Simulation summary

(11-20)-oriented rhombohedral ZrNb3C3 surface [No. 160], d_slab = 4.7 Å; GGA-PBEsol; work function 3.6 eV
Mg2Ag3In [P-3m1], (10-10) surface, 4.1 Å film; HSE; work function 3.6 eV
(001)-oriented monoclinic PtAgO2 surface [No. 10], d_slab = 8.4 Å; r²SCAN+SOC; work function 5.7 eV
(11-20)-oriented hexagonal ZrNbW2N4 surface [No. 187], d_slab = 4.4 Å; r²SCAN+SOC; work function 3.9 eV
(100)-oriented orthorhombic V2AuS4 surface [No. 44], d_slab = 7.8 Å; GGA-PBEsol; work function 4.7 eV
SrScP, (100) film, about 10 Å thick (on the ordered crystal's own axes), with Sn for the outermost Sc; GGA-PBEsol; work function 3.3 eV
(111)-oriented L12 TiAl3 surface [No. 221], d_slab = 11.4 Å; HSE; work function 4.4 eV
(100)-oriented tetragonal Co3Ga surface [No. 139], d_slab = 5.4 Å; GGA-PBEsol; work function 4.8 eV
Rh2In2Sn, thin film exposing the (10-10) face, thickness t ≈ 8 Å (ordered-cell indices); optB88-vdW; work function 4.6 eV
(100)-oriented tetragonal BaAgCuSb2 surface [No. 129], d_slab = 9.4 Å; TM; work function 3.9 eV
(110)-oriented cubic MgYAuAg surface [No. 216], d_slab = 7.3 Å; HSE; work function 3.4 eV
(110)-oriented cubic MgMnRhPt surface [No. 216], d_slab = 6.5 Å; LDA; work function 4.7 eV
Au3Sb2, thin film exposing the (0001) face, ~8 Å thick, outermost Au replaced by Pt; v2-sregTM; work function 4.7 eV
(110)-oriented tetragonal Ti2Rh surface [No. 139], d_slab = 4.3 Å; GGA-PBEsol; work function 4.2 eV
Mg5Pd [P4/mmm], (110) surface, 9.1 Å film; SG4; work function 3.7 eV
(110)-oriented tetragonal MgY2Au surface [No. 123], d_slab = 7.8 Å; r²SCAN; work function 3.6 eV
(110)-oriented orthorhombic MoCoGe4 surface [No. 26], d_slab = 9.5 Å; LDA; work function 4.8 eV
(110)-oriented cubic ZrAg2In surface [No. 225], d_slab = 9.5 Å; HISS; work function 4.6 eV
IrRhZn4Si2, thin film exposing the (11-20) face, ~8 Å thick, outermost Ir replaced by Co; r²SCAN; work function 4.9 eV
Mg2Au3Ag4 [C2/m], (100) surface, 8.7 Å film; GGA-PBEsol; work function 4.1 eV
(11-20)-oriented rhombohedral Zr3C surface [No. 166], d_slab = 8.1 Å; GGA-PBEsol; work function 3.2 eV
(100)-oriented orthorhombic ordered Zr0.5Ti0.5Si2 surface [No. 51], d_slab = 5.4 Å; HSE; work function 4.4 eV
Hf3PdNi2Al3 [P-62m], (10-10) surface, 18.0 Å film; r²SCAN; work function 4.0 eV
(100)-oriented orthorhombic TiIrO4 surface [No. 31], d_slab = 9.2 Å; GGA-PBEsol; work function 5.2 eV